Computed values

Formula, Case, Method, Remark, "Zero-point correction to the apparent activation barrier, measured from the separated reactants [eV]", ZPE correction to E_ads before reaction [eV]
"Si(100)-(2×1), with one I on each dimer atom", "etch step (*Si)2(*SiI)SiI + Br(g) → (*Si)2SiIBr + *SiI• (Br• breaking the Si-Si dimer bond), 1.18 nm² cell", r2SCAN+rVV10, includes the strain of a crowded layer; without the halogen atom's spin-orbit coupling, 0.00, 0.01